Within HSE06+D3, InSeBr (P63mc) is found to have a calculated E<sub>g</sub> (direct) of 2.673 eV.
Within HSE06, AuCl<sub>6</sub>Cs<sub>2</sub>Cu (I4/mmm, no. 139) is found to have a calculated E<sub>g</sub> (direct) of 1.476 eV and a hole eff. mass (directional harmonic avg.) of 0.587 m0.
BaPb<sub>2</sub>Te<sub>3</sub> (P-3m1, no. 164) was studied in vdW-DF2, where its calculated E<sub>g</sub> (direct) equals 1.290 eV.
Within HSE06, GaMgN<sub>3</sub>Si (Cc, no. 9) (+2% equibiaxial strain in (001)) is found to have a calculated E<sub>g</sub> (direct) of 4.761 eV, a hole eff. mass (directional harmonic avg.) of 1.225 m0, an energy difference ΔE with respect to the unstrained lattice of 10.78 meV per atom and an average in-plane stress (σ<sub>xx</sub> + σ<sub>yy</sub>)/2 (tensile > 0) of 7.832 GPa.
cubic caesium lead bromide was studied in HSE06@PBE, where its calculated E<sub>g</sub> (direct) equals 1.949 eV.
C<sub>4</sub>H<sub>6</sub>N<sub>2</sub>S<sub>2</sub>Si (Pmmn, no. 59) was studied in rVV10, where its calculated E<sub>g</sub> (direct) equals 3.235 eV.
La<sub>2</sub>MgO<sub>5</sub>Pb (Immm, no. 71) was studied in rSCAN, where its calculated E<sub>g</sub> (direct) equals 2.420 eV.
Within MGGAC, Cd<sub>2</sub>Mg<sub>3</sub>S<sub>2</sub>Te<sub>3</sub> (Cm, no. 8) is found to have a calculated E<sub>g</sub> (direct) of 2.454 eV.